Ta-W-Ti compound TaW₂Ti₂ (I4/mmm) | LDA (VWN) | calculated band gap: 0.0 eV